Computed values

When a neutral P atom on C's site in H-covered C(110) diamond (lateral cell area of 1.07 nm²) is calculated with RPBE//r2SCAN+rVV10 (remark: r2SCAN+rVV10 missed its lab check; a carrier lies partly on the slab's underside; its electronic state is in doubt), the segregation energy from the fifth atomic layer to the top atomic layer (negative if favourable) is -1.86 eV, the segregation energy from the fifth atomic layer to the second atomic layer (negative if favourable) is -0.49 eV, the segregation energy from the fifth atomic layer to the third atomic layer (negative if favourable) is -0.13 eV, the segregation energy from the fifth atomic layer to the fourth atomic layer (negative if favourable) is -0.03 eV and the segregation energy from the fifth atomic layer to the top atomic layer, with that site's H gone to the gas as ½ H2 (negative if favourable) is -3.36 eV.